Simulation summary

c-boron nitride, pair made of substitutional Si on the B site and a vacancy on the B sublattice, defect charge 0, Cs point symmetry by PBEsol at r²SCAN's lattice → mean distance from Si to 2 N neighbours (for the defect's Si) 1.671 Å